Calculated properties

Y$_2$CH$_2$ in I$\bar{4}$m2 was studied in PBEsol, where its V/N equals 21.0 Å3/atom.
strontium niobium zirconium oxide (Sr$_2$NbZrO$_6$) in P4/mmm was studied in PBEsol, where its V/N equals 13.5 Å3/atom.